ωB97M-V/C-PCM//B3LYP-D4 run on the aqueous cleavage of the Si-O bond of Si(OH)2-O in the ring Si(OH)2O(Si(OH)2O) (a cluster model of strained SiO2) by HF2⁻, 3 further explicit waters, etchant at 1 mol/L, associative path (remark: this method missed its lab check; the change with temperature is unreliable) finished: log10 of the Eyring rate per bond in s⁻¹ (80 °C, 1 mol/L of etchant) = 9.6
LC-ωPBE-D3(BJ)/SMD//B3LYP-D4 run on the aqueous cleavage of the Si-O bond of Si(OSiH3)3-OH (a cluster model of SiO2) by HF with H3O⁺, 3 further explicit waters, etchant at 1 mol/L, its parts already together, associative path (remark: this method missed its lab check; the change with temperature is unreliable) finished: log10 of the Eyring rate per bond in s⁻¹ (80 °C, 1 mol/L of preassociated etchant) = -0.4
ωB97M-V/C-PCM//B3LYP-D4 run on reaction of the silicon oxynitride model cluster Si(NH2)(OH)2-OSiH3 with aqueous F⁻ to break the Si–O bond, associative attack at 1 molar etchant, with 3 more water molecules included explicitly (remark: this method missed its lab check; the change with temperature is unreliable) finished: log10 of the Eyring rate per bond in s⁻¹ (80 °C, 1 mol/L of etchant) = 2.4
DLPNO-CCSD(T)/CBS//B3LYP-D4 plus ωB97M-V/SMD solvation run on HF-induced Si–Si bond scission in the silicon model cluster SiH2(OH)–SiF3 in the aqueous phase, associative attack at 1 molar etchant, with 3 more water molecules included explicitly (remark: this method missed its lab check; the change with temperature is unreliable) finished: log10 of the Eyring rate per bond in s⁻¹ (80 °C, 1 mol/L of etchant) = 4.0
LC-ωPBE-D3(BJ)/SMD//B3LYP-D4 run on aqueous cleavage of the Ga-O bond of Ga(OH)2(H2O)-OSn(OH)3 (a cluster model of an oxide of In, Ga, Zn or Sn, such as IGZO or ITO) by H2O2 (keeping its O-O bond), 3 added explicit waters, c(etchant) = 1 mol/L, via initial addition of the new group to the metal (remark: this method missed its lab check; the change with temperature is unreliable; the metal has fewer neighbors than in many solids, so may react far more easily than its film; the metal may hold too few waters; ωB97M-V's barriers on metals are below measured ones; forms with a further bridge, which can be much lower, were left out) finished: log10 of the Eyring rate per bond in s⁻¹ (80 °C, 1 mol/L of etchant) = 3.8
r2SCAN-D4/SMD//B3LYP-D4 run on rupture of the Si–O linkage of Si(OSiH3)2F-OSiH3 (a molecular model of SiO2) on attack by HF together with H3PO4 in water, 3 additional explicit water molecules, 1 M preassociated etchant, associative pathway (remark: this method missed its lab check; the change with temperature is unreliable) finished: log10 of the Eyring rate per bond in s⁻¹ (80 °C, 1 mol/L of preassociated etchant) = 2.9, log10 of the Eyring rate per bond in s⁻¹ (160 °C, 1 mol/L of preassociated etchant) = 2.8
PBE0-D3(BJ)/SMD//B3LYP-D4 run on the aqueous cleavage of the Sn-O bond of Sn(OH)3-OSn(OH)3 (a cluster model of SnO2) by HF2⁻, 1 further explicit water, etchant at 1 mol/L, a path on which the metal first binds the new group (remark: this method missed its lab check; the change with temperature is unreliable; the metal has fewer neighbors than in many solids, so may react far more easily than its film; the metal may hold too few waters; with so few waters the separated reactants lie too high, so the etchant seems too reactive; ωB97M-V's barriers on metals are below measured ones; forms with a further bridge, which can be much lower, were left out) finished: log10 of the Eyring rate per bond in s⁻¹ (80 °C, 1 mol/L of etchant) = 6.5
r2SCAN-D4/SMD//B3LYP-D4 run on H3O⁺-promoted hydrolysis of the Si–N bond of the Si3N4 model cluster Si(NH2)3-NHSiH3 in water, associative attack at 1 molar etchant, with 3 more water molecules included explicitly (remark: this method missed its lab check; the change with temperature is unreliable; probably overstates the barrier, as another protonated group would leave first; another path, with a much lower barrier, may be taken instead; ωB97M-V's Si-N barriers are far below those from measured etch rates) finished: log10 of the Eyring rate per bond in s⁻¹ (80 °C, 1 mol/L of etchant) = 4.8, log10 of the Eyring rate per bond in s⁻¹ (160 °C, 1 mol/L of etchant) = 6.3